Q: What does HSE06 give for the (010) surface of La2WO6 (Pmn21) (ending in O over 2 O, from the bulk band edges)?
A: The CBM depth below vacuum is 2.90 eV.

Task: estimate the r²SCAN+rVV10 result for Se₄SnY₂(100) (C2/m, no. 12) (terminated by a half-occupied layer of Sn over Se).
Answer: mean in-plane tensile surface stress 0.1 N/m

Task: estimate the r²SCAN+rVV10 result for C₈H₁₈Cu₃N₁₂O₆S₂(11̄0) (P1̄, no. 2) (terminated by H (out of HN) over a half-occupied layer of H, N (out of HN) and H, from the bulk band edges).
Answer: CBM depth below vacuum 4.33 eV

Q: What does r²SCAN give for IrMnPtTa(111) (Pmmm, no. 47) (terminated by IrMnPtTa over IrMnPtTa)?
A: The γ_surf is 2.08 J/m2.

Q: What does r²SCAN with HSE06 band edges give for the Be_B defect in AlBBaF₂O₃ (P6̄2c, no. 190) (remark: further charges may be stable)?
A: The 300 K emission peak width (FWHM) for capture of a CBM electron by the 0 charge state is 0.77 eV.

Q: What does DD-RSH-CAM give for the Ga_Si defect in alpha-quartz O₂Si (P3₂21, no. 154) (remark: further charges may be stable)?
A: The (2+/+) CTL above the VBM is 1.20 eV, the (2+/+) CTL below the CBM is 9.74 eV, the (+/0) CTL above the VBM is 2.32 eV, the (+/0) CTL below the CBM is 8.62 eV, the (0/-) CTL above the VBM is 3.74 eV and the (0/-) CTL below the CBM is 7.20 eV.

Q: What does r²SCAN+rVV10 with HSE06 band edges give for Hg vacancy in Hg2CdSe3 (Cc) (site 4a at 0.0 0.08 0.0, in the growth that favours it most) (remark: further charges may be stable)?
A: The midgap formation energy is 1.53 eV.

Task: estimate the r²SCAN+rVV10 result for tetragonal BiLaOS₂(001) (terminated by S over Bi).
Answer: mean in-plane tensile surface stress 0.0 N/m

Q: What does r²SCAN with HSE06 band edges give for F on O's site in MgSb2O4 (P42/mbc) (site 8h at 0.13 0.4 0)?
A: The (+/0) CTL above the VBM is 2.93 eV, the (+/0) CTL below the CBM is 0.49 eV, the (0/-) CTL above the VBM is 3.23 eV and the (0/-) CTL below the CBM is 0.20 eV.

Q: What does r²SCAN+rVV10 give for Se₂TeZn₃(331̄) (Cc, no. 9) (terminated by Zn over Zn₂TeSe₂, from the bulk band edges)?
A: The CBM depth below vacuum is 3.92 eV.

Q: What does HSE06 give for the C_O defect in monoclinic O₂Zr (P2₁/c, no. 14) (remark: the host may rearrange around C_O(+4))?
A: The total magnetization for charge state q = +4 is 0 Bohr magnetons.

Task: estimate the HSE06 result for Al₇InN₈(001) (Cm, no. 8) (terminated by Al₂N over N, from the bulk band edges).
Answer: CBM depth below vacuum 2.22 eV